DFT results

With r²SCAN, we obtain for Fe₅Ga₃Sn₂ (space group Cmcm) an avg. Bader charge (Fe) of 0.00 e, an avg. Bader charge (Ga) of 0.01 e and an avg. Bader charge (Sn) of 0.00 e.

With r²SCAN, we obtain for SrCa2Ag4 (space group Immm) an average QTAIM atomic volume of Sr of 20.7 Å^3, an average QTAIM atomic volume of Ca of 16.3 Å^3 and an average QTAIM atomic volume of Ag of 33.6 Å^3.